Task: estimate the vdW-DF2 result for ordered Cd0.5Zn0.5O (space group P3m1) (remark: doubtful).
Answer: shear modulus (Hill average) 28.61 GPa, Young's modulus (Hill average) 78.42 GPa, elastic constant C11 135.2 GPa, elastic constant C12 78.22 GPa, elastic constant C13 78.31 GPa and elastic constant C33 173.1 GPa

Q: What does PBE+D3 give for Rb2IBr (space group P4/mmm) (on the lattice of Cs2IBr)?
A: The shear modulus (Hill average) is 4.57 GPa, the Young's modulus (Hill average) is 11.48 GPa, the elastic constant C11 is 22.73 GPa, the elastic constant C12 is 0.42 GPa and the elastic constant C13 is 0.57 GPa.

Task: estimate the SevenNet-0 (machine-learned potential) result for ordered AlP0.5As0.5 (space group R3m).
Answer: shear modulus (Hill average) 35.40 GPa, Young's modulus (Hill average) 92.35 GPa, elastic constant C11 131.9 GPa, elastic constant C12 55.96 GPa, elastic constant C13 49.12 GPa and elastic constant C33 136.2 GPa

Q: What does optB86b-vdW give for antiperovskite Ca3SnO (space group Pm-3m)?
A: The shear modulus (Hill average) is 50.50 GPa, the Young's modulus (Hill average) is 118.2 GPa, the elastic constant C11 is 120.0 GPa, the elastic constant C12 is 29.70 GPa and the elastic constant C44 is 54.41 GPa.